DFT results

ordered CuBr0.5I0.5 [P42cm, no. 101] by MS2 (remark: doubtful: it includes the strain energy of another functional's geometry) → E_form -0.11 eV/atom
Ga2AlP2As [Cm, no. 8], +1.6% uniaxial deformation along [100] by DD-PBE0 → calculated smallest direct gap 1.889 eV
ordered SrRu2Si1.5Ge0.5 [Amm2, no. 38] by DFT (PBEsol) (remark: doubtful: it relaxed to a cell whose proportions differ from the given one's by over 8%) → V/N 18.0 Å³ per atom
Cd2BeZnS2Se2 [Pm, no. 6] by r2SCAN+D3(BJ)-ATM (remark: doubtful: it includes the strain energy of another functional's geometry) → E_form -0.86 eV/atom